{"formula": "CoPtSi2", "sg": "P2_1", "case": "under biaxial strain of +1.5% in the (010) plane", "xc": "DFT-PBEsol", "volume per atom [Å3/atom]": 13}
{"formula": "LaRhSi3", "sg": "I4mm", "xc": "DFT-PBEsol", "volume per atom [Å3/atom]": 18}